* LaLuO3 (P3m1): DFT (PBE) lattice constant a 3.764 Å, unit cell dimension c 5.996 Å, ρ 8.168 g/cm³
* AlInAs2 (P-3m1), at 1 GPa: rVV10 lattice constant a 4.002 Å, unit cell dimension c 14.85 Å, ρ 4.702 g/cm³, mean nearest-neighbor separation 2.609 Å, min. Al–1NN distance 2.424 Å, distance from aluminum to the furthest atom in its first coordination sphere 2.424 Å
* Zr3Ag3Sn2 (P4mm): DFT-LDA lattice constant a 4.425 Å, unit cell dimension c 7.889 Å, ρ 8.973 g/cm³, mean nearest-neighbor separation 2.887 Å
* Zn$_{2}$CdMgS$_{4}$ (P3m1), -3% uniaxial strain along [0001]: DFT (PBE) lattice constant a 4.008 Å, unit cell dimension c 12.67 Å, ρ 3.727 g/cm³, mean nearest-neighbor separation 2.385 Å, min. Mg–1NN distance 2.435 Å, distance from magnesium to the furthest atom in its first coordination sphere 2.437 Å
* Al$_{2}$In$_{3}$ScN$_{6}$ (Cm): DFT (PBEsol) lattice constant a 12.41 Å, b-axis lattice constant 3.367 Å, unit cell dimension c 8.027 Å, ρ 5.416 g/cm³, mean nearest-neighbor separation 1.987 Å, conventional unit cell angle β 105.3 °
* ReSSe (P6$_{3}$mc), at 2 GPa: PBE+D3(BJ) lattice constant a 3.107 Å, unit cell dimension c 12.39 Å, ρ 9.528 g/cm³, mean nearest-neighbor separation 2.433 Å, min. Se–1NN distance 2.573 Å, distance from selenium to the furthest atom in its first coordination sphere 2.573 Å
* scandium orthoniobate (Cmmm): r2SCAN meta-GGA lattice constant a 6.665 Å, b-axis lattice constant 6.855 Å, unit cell dimension c 3.129 Å, ρ 4.689 g/cm³, mean nearest-neighbor separation 1.997 Å, min. Nb–1NN distance 1.952 Å
* austenite (elemental iron): DFT (PBE) lattice constant a 3.498 Å, ρ 8.669 g/cm³, mean nearest-neighbor separation 2.473 Å; vs experimental value: a = 3.64 Å (γ, fcc), density = 7.65 g/cm³ (γ, fcc, high-temperature phase)
* SnTiBa$_{2}$O$_{6}$ (Pmm2), -1.2% biaxial strain in the (100) plane: DFT (PBE) lattice constant a 4.144 Å, b-axis lattice constant 8.067 Å, unit cell dimension c 4.145 Å, ρ 6.439 g/cm³, mean nearest-neighbor separation 2.149 Å, min. Ba–1NN distance 2.823 Å
* AlMnBa$_{2}$O$_{5}$ (Imma): PBE+U lattice constant a 5.685 Å, b-axis lattice constant 15.98 Å, unit cell dimension c 5.870 Å
* molybdenum mononitride (P6$_{3}$/mmc): DFT (PBE) lattice constant a 2.860 Å, unit cell dimension c 11.41 Å, ρ 9.035 g/cm³, mean nearest-neighbor separation 2.166 Å, min. Mo–1NN distance 2.150 Å, distance from molybdenum to the furthest atom in its first coordination sphere 2.215 Å; vs experimental value: MoN (hexagonal): density = 9.18 g/cm³ (theoretical density)
* CuGaO2 (P3m1): DFT (PBE) lattice constant a 3.236 Å, unit cell dimension c 5.499 Å, ρ 5.503 g/cm³, mean nearest-neighbor separation 1.922 Å, min. O–1NN distance 1.844 Å, distance from oxygen to the furthest atom in its first coordination sphere 2.022 Å; vs experimental value: CuGaO2 (R-3m): density = 6.034 g/cm³ (X-ray)
* VTiO$_{4}$ (Pc): DFT (PBEsol) lattice constant a 5.414 Å, b-axis lattice constant 4.561 Å, unit cell dimension c 5.399 Å, ρ 4.480 g/cm³, mean nearest-neighbor separation 1.855 Å, conventional unit cell angle β 115.2 °
* WSTe (P$\bar{3}$m1): PBE+D3(BJ) lattice constant a 3.321 Å, unit cell dimension c 12.98 Å, ρ 9.201 g/cm³, mean nearest-neighbor separation 2.523 Å, min. W–1NN distance 2.427 Å, distance from tungsten to the furthest atom in its first coordination sphere 2.714 Å
* GaIn$_{2}$BiO$_{6}$ (R3): DFT (PBE) lattice constant a 5.567 Å, unit cell dimension c 14.89 Å, ρ 7.534 g/cm³, mean nearest-neighbor separation 2.098 Å
* WP2 (P63/mmc): DFT (PBE) lattice constant a 3.386 Å, unit cell dimension c 10.14 Å, ρ 8.108 g/cm³, mean nearest-neighbor separation 2.260 Å; vs experimental value: WP2 (phase not stated): density = 9.17 g/cm³ (X-ray)